Simulation summary

| Compound | Case | Method | Remark | Result |
|---|---|---|---|---|
| Mg atom dissolved interstitially in amorphous TaN | relaxed from the largest voids, mean over sites | r2SCAN | this method missed its lab check; a learned potential made the glass; the glass settled further at some sites; some hops end in hardly any well; single hops understate the barrier to diffusion | activation energy of the lowest-barrier elementary jump 1.81 eV; solution energy at the easiest hop's saddle against bulk Mg 2.11 eV |
| Al atom dissolved interstitially in amorphous MoN | relaxed from the largest voids, mean over sites | r2SCAN | this method missed its lab check; a learned potential made the glass; other atoms move most in some hops; single hops understate the barrier to diffusion | activation energy of the lowest-barrier elementary jump 1.59 eV; solution energy at the easiest hop's saddle against bulk Al 0.42 eV |